Simulation summary

Within PBE, Pb4Sn3Te7 (C2/m) (+2% uniaxial strain along [100]) is found to have a maximum distance from Te to its first-shell neighbors of 3.337 Å and an average transverse strain of -0.255 %.
Within PBE+D3(BJ), HfSeTe (P2/m) (+2.4% uniaxial strain along [100]) is found to have a maximum distance from Te to its first-shell neighbors of 2.872 Å and an average transverse strain of -0.193 %.
Hg$_4$SeTe$_2$S (Aem2, #39) (-2.25% biaxial strain in the (001) plane) was studied in PBEsol, where its maximum distance from Te to its first-shell neighbors equals 2.810 Å and its lattice strain Δd/d$_0$ of the (001) planes equals 3.249 %.
Within PBE, K$_2$PbSiTe$_4$ (C2/m, #12) (+1.5% biaxial strain in the (001) plane) is found to have a maximum distance from Te to its first-shell neighbors of 2.861 Å and a lattice strain Δd/d$_0$ of the (001) planes of -1.051 %.
CdHgSeTe (Pmm2, #25) (-1% biaxial strain in the (001) plane) was studied in PBE, where its maximum distance from Te to its first-shell neighbors equals 2.840 Å and its lattice strain Δd/d$_0$ of the (001) planes equals 1.353 %.
ordered MnSe$_{0.5}$Te$_{0.5}$ (C222, #21) (+2% uniaxial strain along [001]) was studied in PBEsol, where its maximum distance from Te to its first-shell neighbors equals 2.650 Å and its average transverse strain equals -0.858 %.
BiSbGa2Te6 (Pm) (-0.75% uniaxial strain along [010]) was studied in PBE+D3(BJ), where its maximum distance from Te to its first-shell neighbors equals 3.177 Å and its average transverse strain equals 0.250 %.
Within PBE, Ag$_2$InGaTe$_4$ (Ama2, #40) is found to have a maximum distance from Te to its first-shell neighbors of 3.000 Å.
Within rev-vdW-DF2, WMo$_3$S$_3$Te$_5$ (Pm, #6) (at 3 GPa) is found to have a maximum distance from Te to its first-shell neighbors of 2.730 Å and a volumetric change of -6.130 %.
Pb3CdSn2Te6 (Amm2) (-1% biaxial strain in the (100) plane) was studied in PBE, where its maximum distance from Te to its first-shell neighbors equals 3.349 Å and its lattice strain Δd/d$_0$ of the (100) planes equals 0.165 %.
Within PBEsol, Pb$_5$Sn$_5$S$_6$Te$_4$ (Cm, #8) (-2.4% biaxial strain in the (100) plane) is found to have a maximum distance from Te to its first-shell neighbors of 3.368 Å and a lattice strain Δd/d$_0$ of the (100) planes of 0.974 %.
W$_2$Mo$_2$Se$_7$Te (Pm, #6) (-1.5% biaxial strain in the (100) plane) was studied in rev-vdW-DF2, where its maximum distance from Te to its first-shell neighbors equals 2.710 Å and its lattice strain Δd/d$_0$ of the (100) planes equals 1.065 %.